Compound & Symmetry & Case & Functional & VBM depth below vacuum [eV] \\
\hline
Zn2SSe(10-10) surface & P63mc, no. 186 & film thickness 3.4 Å & HSEsol & 6.49 \\
rutile germanium(IV) oxide(100) surface & P42/mnm, no. 136 & film thickness 11.1 Å & DFT-HSE06 & 9.80 \\